DFT results

Crystal & Space group & Functional & Near-Fermi-level density of states (DOS, window half-width ≈ 0.2 eV) [states/eV per atom] \\
\hline
NiPtSn8 & C222 & LAK & 0.353 \\